formula  system  theory  bond length d(Ti-Br) [angstrom]
gaseous titanium tetrabromide (TiBr4)  Ti atom (bonded to 4 Br), isolated, in vacuum  r2SCAN+rVV10  2.32